Simulation summary

With DFT-r2SCAN, we obtain for an O atom (bonded to 1 Ga and 3 Zn; 3.10 Å from the defect) at an O vacancy (charge +2; the missing O was bonded to 2 Ga and 1 Zn; nearest metals Zn at 2.6 Å, Ga at 2.9 Å, Ga at 3.0 Å, Zn at 3.1 Å and Zn at 3.2 Å) in amorphous In-Ga-Zn-O (In:Ga:Zn = 1:1:2) (remark: such values missed their lab check; a learned potential made the glass; includes a lasting rearrangement of the glass; the sign means little, as η is near 1) a ¹⁷O quadrupole coupling constant (C_Q) of -3.17 MHz and an asymmetry ηQ of the quadrupole coupling tensor of 1.

Calculations on an O atom (bonded to 3 In and 1 Ga at 2.10 to 2.21 Å) (the lower in coupling of 2 such) in amorphous In-Ga oxide (In:Ga = 3:1) (defect-free, quenched sample 8) with DFT-r2SCAN (remark: such values missed their lab check; a learned potential made the glass) yield a ¹⁷O quadrupole coupling constant (C_Q) of -1.70 MHz and an asymmetry ηQ of the quadrupole coupling tensor of 0.47.